rhombohedral Au2CuSn (R3m, #160), (10-10) plane strained biaxially by -1.5% | PBEsol (remark: doubtful) | strain-induced change in total energy 1.630 meV/atom
tetragonal AlAsIn2P2 (I-4m2, #119) | r2SCAN | CBM effective mass 0.11 m_0
InP, (110) plane strained biaxially by +1% | CHGNet 0.3.0 (machine-learned potential) | strain-induced change in total energy 0.910 meV/atom | average of the two in-plane principal stresses (tension taken as positive) 0.505 GPa
tetragonal C2Sr | SCAN0 | computed min. direct gap 4.722 eV